Simulation summary

## Mg2CdZnO4 (No. 6), +0.8% uniaxial strain along [100]
DFT (PBEsol) results
length of lattice vector a: 5.362 angstrom
cell length b: 3.321 angstrom
lattice constant c: 5.799 angstrom
mass density: 4.670 g/cm^3
mean NN distance: 1.991 angstrom
shortest Mg–neighbor distance in the first coordination shell: 1.931 angstrom

## Ce2CuAgO2S2 (No. 11)
DFT (PBEsol) results
volume: 16.3 Å³ per atom

## Ba2SeH2 (I4/mmm)
PET-MAD-S 1.6 (machine-learned potential) results
elastic stiffness coefficient c44: 14.91 GPa
VRH Poisson's ratio: 0.255
polycrystalline longitudinal sound velocity: 3.563 km s⁻¹
aggregate shear-wave velocity VS: 2.044 km s⁻¹
θD from elastic constants: 233.9 K

## BaPb3O4 (No. 65)
vdW-DF2 results
remark: doubtful
CBM effective mass: 0.23 m_e

## Mn6SSeTe4 (No. 156)
hybrid DFT (HSE06) results
magnetic moment: 2.50 μB/atom

## La5CoSn (P4/mmm)
MACE-MPA-0 (machine-learned potential) results
lowest optical phonon frequency at Γ (imaginary shown as negative): 32.23 cm^-1

## Ni4Sn3Sb (No. 15)
SevenNet-l3i5 (machine-learned potential) results
aggregate shear-wave velocity VS: 1.990 km s⁻¹
θD from elastic constants: 257.5 K

## GdHgGa (No. 194), +1% uniaxial strain along [1-100]
DFT (PBEsol) results
mean ε_trans: -0.316 %

## SnO (Pca21), -1.5% uniaxial strain along [100]
rev-vdW-DF2 results
CBM effective mass: 0.49 m_e

## Hf2NbSe2Te4 (P3m1), +4.5% biaxial strain in the (0001) plane
r²SCAN+D3(BJ) results
out-of-plane strain ε⊥ for the (0001) orientation: -2.384 %

## HgMg2ZnTe4 (No. 25)
hybrid DFT (HSE06) results
computed E_gap: 1.80 eV

## iron arsenide (No. 109)
N12-SX results
largest local spin magnetic moment μ_spin: 2.089 μ_B
measured: FeAs (MnP type, Pnma): ordered moment = 0.5 μB (for Fe, double-helical spin order)

## europium oxybromide (No. 129), +0.8% uniaxial strain along [001]
rev-vdW-DF2 results
length of lattice vector a: 3.931 angstrom
lattice constant c: 7.906 angstrom
mass density: 6.737 g/cm^3
mean NN distance: 2.596 angstrom
shortest Eu–neighbor distance in the first coordination shell: 2.300 angstrom
maximum distance from Eu to its first-shell neighbors: 2.300 angstrom
measured: unstrained EuOBr (P4/nmm): density = 6.67 g/cm³; unstrained EuOBr (PbFCl type, P4/nmm): a = 3.924 Å

## Fe3Mn2Pt4Ag3 (No. 10)
DFT (PBEsol) results
magnetic moment: 0.94 μB/atom

## TaSb (No. 198)
hybrid DFT (HSE06) results
VRH Poisson's ratio: 0.304
polycrystalline longitudinal sound velocity: 4.508 km s⁻¹
aggregate shear-wave velocity VS: 2.393 km s⁻¹
θD from elastic constants: 295.0 K

## Cr (Im-3m), +2.25% shear strain between [001] and [110]
BLYP results
computed E_gap: 0.00 eV
measured: unstrained Cr (bcc, Im-3m): band gap = 0 eV (a metal, no gap)